First-principles data

formula & symmetry & system & functional & calculated band gap [eV] \\
\hline
rhombohedral Br3CsIn(10-10) slab & R-3 & 4.7 Å thick film & HISS & 2.96 \\